DFT results

## CrSi (space group P21/c), -3% uniaxial strain along [100]
PBEsol results
computed band gap: 0.0 eV
observed: unstrained CrSi (P213): band gap 0 eV (metallic, no gap)